Computed values

compound & system & functional & dTS(Ni-Cl), breaking bond [Å] & magnitude of the imaginary frequency at the transition state in the rigid-slab approximation [1/cm] & Bader charge on the adsorbate in the transition state (net) [e] & ZPE(TS) − ZPE(reactant state) [eV] \\
\hline
bond cleavage in NiCl₂* yielding NiCl* and Cl* on the Ni/Si-terminated (111) facet of NiSi decorated with Si adatoms at 2.6 nm⁻² & 1.16 nm² cell & rev-vdW-DF2 & 2.86 & 71 & -1.47 & -0.01 \\